DFT results

When the (110) surface of TiAuAl in I4mm (10.4 Å film) is calculated with r2SCAN, the ⟨dNN⟩ is 2.712 Å, the vertical distance between the film's topmost and bottommost nuclei is 8.378 Å and the minimum distance between any two atoms is 2.649 Å.
When a two-dimensional crystal of WSTe in No. 44 (1L) is calculated with r2SCAN+D3(BJ), the ⟨dNN⟩ is 2.506 Å, the thickness d from the bottommost to the topmost atom is 3.691 Å, the cell parameter a is 3.354 Å and the lattice constant b is 5.769 Å.